Computed values

Crystal & Space group & System & Method & Theoretical smallest direct gap [eV] \\
\hline
Na2PRb & Fm-3m, cubic & - & LDA & 0.996 \\
CuHfSe3Tl & Cmcm, orthorhombic & - & r2SCAN & 0.741 \\
O5SW2 & P4mm, tetragonal & - & HSE06 & 1.830 \\
Ca6Se8Zr & Fm-3m, cubic & under biaxial strain of -1.5% in the (001) plane & DD-r²SCANH & 3.086 \\
Ba3In2O6 & I4/mmm, tetragonal & - & M08-SO & 5.066 \\
O8SeTe3 & C2, monoclinic & at a pressure of 4 GPa & HSE06 & 4.345 \\
Mg5O6Zn & R32, rhombohedral & under biaxial strain of -0.5% in the (0001) plane & OFR2 & 2.926 \\
AlIn3P3Sb & R3m, rhombohedral & - & HISS & 1.273 \\